Simulation summary

Within r²SCAN, Cs2BaGeCl6 (Cm) is found to have a shear elastic modulus of 8 GPa and an E of 20 GPa.

FeZrTe (F-43m) was studied in DD-r²SCANH with spin-orbit coupling, where its calculated band gap equals 1.63 eV.

ordered Zr<sub>0.75</sub>Ti<sub>0.25</sub>O<sub>2</sub> (I-42m, #121) was studied in DD-r²SCANH with spin-orbit coupling, where its bandgap difference (lowest direct − fundamental, DD-r2SCANH) equals 0.10 eV.

KNa5AlAs3 (C2/m) was studied in r²SCAN, where its E<sub>form</sub> equals -0.54 eV per atom.

Ti<sub>6</sub>SiC<sub>4</sub> (Cmcm, #63) was studied in linear response in r²SCAN, where its λ<sub>ep</sub> equals 0.23.

Ti<sub>2</sub>O<sub>2</sub>Te (C2, #5) was studied in r²SCAN+U, where its site magnetic moment (max.) equals 0.81 μB, its net magnetization equals 0.32 T, its absolute spin polarisation at the Fermi level equals 70 % and its energy advantage of parallel spin alignment over the best alternative arrangement equals 8 meV per magnetic atom.

Within r²SCAN+U, Nb<sub>2</sub>Mo<sub>2</sub>O<sub>11</sub> (Cmm2, #35) is found to have a K<sub>0</sub> of 114 GPa.

TiNi2In2 (P-3m1) was studied in r²SCAN, from the Fermi surface, where its directionally averaged Drude plasma energy equals 2.33 eV.